Computed values

With hybrid DFT (HSE06), we obtain for a Si dangling bond (Si₂O back-bonds) near the interface of SiO2 with Si0.75Ge0.25(001) strained to the Si lattice (0.7 Å into the Si0.75Ge0.25 from interface 2, total charge 0, reaction: Si• + HF → Si-F + H) (remark: one path at one site in one model; the released atom ends up bonded, not free; not checked against measurements) an energy of the initial state with respect to the neutral dangling bond plus free HF of 0.43 eV, an apparent activation energy relative to the separated neutral dangling bond and gas-phase HF of 1.31 eV, a final-state energy relative to the isolated neutral dangling bond and gas-phase HF of -0.28 eV and a ΔE_rxn (separated reactants → separated products) of 0.32 eV.